Calculated properties

Q: What does HSE06 give for an yttrium-for-aluminum substitution next to a scandium-for-aluminum substitution (Y_Al–Sc_Al) in aluminum nitride (AlN) (global-minimum configuration found for each charge state) (remark: the pair may not be bound; not checked against measurements)?
A: The relaxation volume at charge +1, Fermi level at the top of the valence band is 19.0 Å³, the relaxation volume of the defect with charge +1, electron chemical potential at the CBM is 26.0 Å³, the ∂E^f/∂ε_biax, (001) plane, tensile ε > 0, q = +1, EF = VBM is -386 meV/%, the minimum ∂E_form/∂ε over orientations, uniaxial tension along [100] with lateral relaxation, charge state +1, Fermi level at Ev is -146 meV/% and the formation energy change per unit tensile strain under [100] uniaxial stress, highest value over orientations, q = +1, EF at the valence band maximum is -126 meV/%.

Q: What does HSE06 ΔSCF on r2SCAN+rVV10 geometries give for a surface Hf atom (bonded to 6 O, and to Cl of the adsorbate; 1.1 Å below the adsorbate-free surface's top heavy atom; Hf-O 2.04 to 2.22 Å, Hf-adsorbate Cl 2.73 Å) beside intact adsorbed SiCl4 on (001)-oriented monoclinic HfO2 after surface hydroxylation (7.6 × 10¹⁴ OH/cm² in bridging sites) (adsorbate coverage of 0.95 per nm²) (remark: its lab check passed, but had no case like this; less sure for a transition metal in a compound)?
A: The XPS chemical shift of Hf 4f7/2 from the substrate component is 0.52 eV.

Task: estimate the r2SCAN+rVV10 result for a shorted capacitor of wurtzite AlN (0001) between MoSi2(110) electrodes (8 cation planes thick, tetragonal MoSi2 strained to fit the film, abrupt single-domain model, polarized from bottom to top, with one N vacancy in the outermost layer at the bottom interface, one per 75 Å², neutral cell) (remark: not checked against measurements; an electrode reconstructed).
Answer: uncorrected E_vac relative to N2 at 0 K 3.72 eV, electrons transferred from defect to bottom-electrode atoms (Bader) 1.88 and number of electrons donated by the defect to the top electrode's own atoms (Bader analysis) 0.01

Q: What does B3LYP-D4/C-PCM give for the first reaction intermediate formed when the HF2⁻ ion cleaves the Sc-N bond of ScF2(H2O)-NHSc(OH)2(H2O) (a model cluster for ScN) in aqueous solution (3 further explicit waters, etchant at 1 mol/L, a path on which the metal first binds the new group; at this point: with the bond whole and a new group other than water on the metal)?
A: The Sc–N_LG distance (LG: leaving group) is 2.276 Å.

Q: What does LAK on r2SCAN geometries give for an O atom (bonded to 2 Ga and 1 Zn at 1.87 to 1.99 Å) in amorphous oxide of Ga and Zn in the atomic ratio 2:1 (defect-free quenched configuration #8) (remark: such values missed their lab check; a learned potential made the glass)?
A: The ¹⁷O quadrupolar coupling constant C_Q is 4.15 MHz.

Task: estimate the HSE06 result for B on Si's site next to interstitial Na in α-quartz SiO2 (space group P3221) (charge -1, spin 1/2, about C1 symmetry, nucleus: O with 2 Si at 1.62 to 1.63 Å, 3.26 Å from the atom with the most spin) (remark: this charge is never the stable one).
Answer: isotropic ¹⁷O HFCC -19.8 MHz, electron–nuclear dipolar coupling constant T for ¹⁷O (A∥ = A_iso + 2T) -2.69 MHz, ¹⁷O CQ -5.60 MHz, quadrupole asymmetry parameter 0.19, site spin magnetisation (Voronoi-cell integration) 0.037 electrons and l = 0 projected spin population in the atom's PAW sphere 0.002 electrons

Task: estimate the r2SCAN+rVV10//rev-vdW-DF2 result for CCHC(CC)CC adsorbed on Al/Ru-terminated RuAl(110) (remark: the same calculation in rev-vdW-DF2 missed its lab check; the slab's lower magnetic state isn't used).
Answer: formation energy with CH4(g) and H2(g) as reference states 10.73 eV

Q: What does HSE06 on r2SCAN geometries give for a Ga atom (bonded to 4 O; 2.40 Å from the defect) at an O vacancy holding two H (charge +2; as one H on metal and a hydroxyl; the missing O was bonded to 2 Ga and 1 Zn; nearest metals Ga at 1.7 Å, Ga at 1.9 Å, Zn at 2.3 Å, Zn at 2.7 Å and Ga at 3.4 Å) in amorphous oxide of Ga and Zn in the atomic ratio 1:1 (remark: such values missed their lab check; a learned potential made the glass)?
A: The ⁷¹Ga quadrupolar coupling constant C_Q is 17.7 MHz.